Calculated properties

Crystal	System	Method	Remark	Result
CH<sub>3</sub>C(O)CHCHCHCH/Rh(211) adsorption system	-	RPBE//rev-vdW-DF2	the same calculation in rev-vdW-DF2 missed its lab check	ΔE<sub>form</sub> with CH<sub>4</sub>, H<sub>2</sub>O and H<sub>2</sub> gases as the energy reference 7.12 eV
CH2C(C)CHO adsorbed on Ru(10-15)	-	RPBE//rev-vdW-DF2	the same calculation in rev-vdW-DF2 missed its lab check	ΔE<sub>form</sub> with CH<sub>4</sub>, H<sub>2</sub>O and H<sub>2</sub> gases as the energy reference 4.91 eV
cyclo[CH(SiI<sub>2</sub>)CHCHCHCH]* on Si-terminated PtSi(011) (lattice axes b < a < c)	-	rev-vdW-DF2	this method missed its lab check	ΔE<sub>form</sub> (ref. HI(g), SiH<sub>4</sub>(g), CH<sub>4</sub>(g), H<sub>2</sub>(g)) 1.84 eV
single N<sub>2</sub> molecule in an interstitial position in amorphous 2:1 In-Ga oxide	at a site beside a void where it rests at charge 0 as an N2 molecule, with N bonded to Ga at 2.32 Å, and N bonded to In at 2.41 Å, Fermi level at the conduction band minimum, against N2 gas	HSE06 (relaxed in HSE06)	a learned potential made the glass; not checked against measurements; without dispersion; one site in one model	E<sub>f</sub> (q = 0) 2.42 eV
an interstitial N2 molecule in amorphous In-Zn oxide (In:Zn = 1:3)	at a site beside a void where it rests at charge 0 as an N2 molecule, with N bonded to Zn at 2.06 Å, and N bonded to Zn at 2.46 Å, Fermi level at the conduction band minimum, against N2 gas	DD-PBE0	a learned potential made the glass; not checked against measurements; without dispersion; one site in one model	E<sub>f</sub> (q = 0) 1.86 eV
N_O defect in melt-quenched amorphous InGaZnO<sub>4</sub> (quench rate: 270 K/ps)	O site with initial bond lengths O–Zn 2.00 and 2.00 Å, O–In 2.09 Å, O–Ga 2.26 Å, Fermi level at the CBM, chemical potentials from ½N<sub>2</sub> and ½O<sub>2</sub>	HISS	a learned potential made the glass; not checked against measurements, and a related check on crystals missed; a single hole may be bound too weakly; one site in one model	E<sub>f</sub> (q = 0) 4.30 eV
BHCl/Cu(111) adsorption system	-	rev-vdW-DF2	this method missed its lab check	ΔE<sub>form</sub> with BH<sub>3</sub>, HCl and H<sub>2</sub> gases as the energy reference -1.45 eV
MoF<sub>2</sub> on C/Mo(110) at an C precoverage of 10.7 atoms/nm²	slab cell with a surface area of 1.12 nm²	RPBE//rev-vdW-DF2	the same calculation in rev-vdW-DF2 missed its lab check on clean surfaces; the surface itself rearranges; the layer rearranges into a higher form than its reference, and a lower one may exist; the layer has a lower arrangement that the search missed; may include a further rebuilding of the surface	formation energy w.r.t. Mo(s) + HF(g) + H<sub>2</sub>(g) -3.49 eV; change in E<sub>ads</sub> with respect to the pristine surface (positive = less strongly bound) -2.07 eV
Ti(CH3CH(CH3)O)4(NH) adsorbed on N/Ti-terminated TiN(100)	-	r2SCAN+rVV10//rev-vdW-DF2	the same calculation in rev-vdW-DF2 missed its lab check	formation energy referenced to solid Ti and gas-phase CH<sub>4</sub>, H<sub>2</sub>O, NH<sub>3</sub> and H<sub>2</sub> 0.31 eV
Mo(C<sub>6</sub>H<sub>6</sub>) on Si-terminated tetragonal MoSi<sub>2</sub>(112) with 9.7 preadsorbed Si atoms/nm²	slab cell with a surface area of 1.24 nm²	optB88-vdW//rev-vdW-DF2	the same calculation in rev-vdW-DF2 missed its lab check on clean surfaces; the surface itself rearranges; the layer rearranges into a lower form than its reference; the layer has a lower arrangement that the search missed	formation energy w.r.t. Mo(s) + CH<sub>4</sub>(g) + H<sub>2</sub>(g) 4.53 eV; change in E<sub>ads</sub> with respect to the pristine surface (positive = less strongly bound) 0.00 eV
Ir(CH3NC(CH2)NCH3) adsorbed on Si-terminated IrSi(011) (axes b < a < c)	-	r2SCAN+rVV10//rev-vdW-DF2	the same calculation in rev-vdW-DF2 missed its lab check	formation energy taking Ir(s), CH<sub>4</sub>(g), NH<sub>3</sub>(g) and H<sub>2</sub>(g) as the reference states 4.33 eV
Al(N(CH3)2)3Cl adsorbed on Al-terminated θ-CuAl2(001)	-	RPBE//rev-vdW-DF2	the same calculation in rev-vdW-DF2 missed its lab check	formation energy referenced to solid Al and gas-phase CH<sub>4</sub>, NH<sub>3</sub>, HCl and H<sub>2</sub> 4.10 eV
N vacancy near the interface of SiO<sub>2</sub> on Si<sub>3</sub>N<sub>4</sub>	1.1 Å into the a-Si<sub>3</sub>N<sub>4</sub> layer from interface 2, bonded to 3 Si, E<sub>F</sub> at E<sub>V</sub>(a-Si<sub>3</sub>N<sub>4</sub>), reference: N<sub>2</sub> molecules	HSE	one site in one model; the defect moves or rebonds away from this site; not checked against measurements	E<sub>f</sub> (q = +1) 0.83 eV; E<sub>f</sub> (q = 0) 3.12 eV; E<sub>f</sub> (q = -1) 5.80 eV
N on O's site in amorphous In-Ga-Zn oxide (In:Ga:Zn = 1:4:1)	at an O site originally bonded to Ga at 1.91 Å, Zn at 1.92 Å, In at 2.44 Å, Fermi level at the conduction band minimum, against ½N2 and ½O2	DD-PBE0	a learned potential made the glass; not checked against measurements, and a related check on crystals missed; one site in one model	E<sub>f</sub> (q = +1) 5.90 eV; E<sub>f</sub> (q = -1) 2.82 eV
O vacancy near the interface of SiO2 on Si(001) under 1.5% biaxial compression	2.7 Å into a-SiO<sub>2</sub> from interface 1, 2 Si neighbors (E<sub>F</sub> = E<sub>VBM</sub> of Si, μ set by O<sub>2</sub> molecules)	HISS	one site in one model; not checked against measurements	E<sub>f</sub> (q = 0) 5.80 eV
CH2CNCH2 adsorbed on Si-terminated NiSi2(111)	-	RPBE//rev-vdW-DF2	the same calculation in rev-vdW-DF2 missed its lab check	ΔE<sub>form</sub> with CH<sub>4</sub>, NH<sub>3</sub> and H<sub>2</sub> gases as the energy reference 5.17 eV